{"formula": "bare θ-TaN(0001), ending in Ta", "case": "surface Ta atom (bonded to 3 N, and to 2 Cl of the adsorbate; level with the adsorbate-free surface's top heavy atom) beside reacted MoO2Cl2 (split into ClMo (on Ta), 2 × O (on Ta) and Cl (on Ta)), areal coverage of 1.12 per square nanometer", "xc": "r²SCAN ΔSCF on r²SCAN+rVV10 geometries", "remark": "its lab check passed, but had no case like this; the surface is metastable, as it has a lower form; its calibration, in a metal, may not carry over; other products may be lower", "Ta 4f7/2 core-level binding energy (CLBE, Fermi-level reference, aligned to one measured peak) [eV]": 23.09}
{"formula": "bare Ta(110)", "case": "surface Ta atom (bonded to H and 10 Ta, and to N of the adsorbate; level with the adsorbate-free surface's top heavy atom) beside the adsorbed product of the step NH3 → NH2* + H* (NH3 dissociates at a bond to H), coverage 0.81 per nm²", "xc": "r²SCAN ΔSCF on r²SCAN+rVV10 geometries", "remark": "the product may have lower forms", "Ta 4f7/2 core-level binding energy (CLBE, Fermi-level reference, aligned to one measured peak) [eV]": 22.15, "ΔEB(Ta 4f7/2) relative to the substrate line [eV]": 0.59, "initial-state contribution to the Ta 4f7/2 core-level shift relative to the substrate peak [eV]": 0.67, "final-state contribution to the Ta 4f7/2 core-level shift relative to the substrate peak [eV]": -0.08}